DFT results

Ta₅MoC₆ (C2/m) by GGA-PBEsol => average volume per atom 10.8 Å^3/atom
Tl₃NbS₂Se₂ (Fmm2) by LDA => directionally averaged hole effective mass (harmonic mean) 0.484 m_e